PBEsol on r²SCAN geometries gives interstitially incorporated Ag in amorphous InGaZnO4 (charge state +1, averaged over cells) (remark: not checked against measurements; a learned potential made the glass) a barrier to migrate 10 Å from its lowest site of 1.76 eV.